YTe2 (space group C2/m) by DFT-HSE06 → calculated band gap 0.81 eV
triclinic AlMg2Ca2LiN4 (space group P-1) by r2SCAN+U ΔSCF, scaled to measurement → estimated E_abs (Ce³⁺, lowest 4f→5d) 1.85 eV
monoclinic Nb3CuO8 (space group P21/c) by DFT-r2SCAN → enthalpy of formation -2.57 eV per atom
tetragonal Lu5Si9N17 (space group P-42m) by r2SCAN+U ΔSCF, scaled to measurement (remark: in a strongly distorted host) → estimated E_abs (Ce³⁺, lowest 4f→5d) 2.21 eV